Task: estimate the PBE0-D4//rev-vdW-DF2 result for gaseous CuC5F6HN2 in the saturated vapor over solid Cu3(C5HF6N2)3 (C5HF6N2 has SMILES FC(F)(F)c1cc(C(F)(F)F)[n-]n1) (molecular crystal, space group P-1, 2 formula units per primitive cell) (remark: the same calculation in rev-vdW-DF2 missed its lab check on differences between like compounds; melting and decomposition are ignored; this method overstates metal-organics' vapor pressures, on average over tenfold; a very soft mode may overstate the entropy and pressure).
Answer: molar fraction at a saturation vapour pressure of 1 Torr 1.9e-21

Q: What does PBE0-D4//rev-vdW-DF2 give for gaseous MnC5O5 in the saturated vapor over solid Mn2(CO)10 (molecular crystal, space group C2/c, 2 formula units per primitive cell) (remark: the same calculation in rev-vdW-DF2 missed its lab check on differences between like compounds; melting and decomposition are ignored; this method overstates metal-organics' vapor pressures, on average over tenfold)?
A: The molar fraction at a saturation vapour pressure of 1 Torr is 2.5e-07.